First-principles data

With HSE, we obtain for orthorhombic LiH2OCl (Cmcm, orthorhombic) a calculated VBM–CBM gap of 6.82 eV.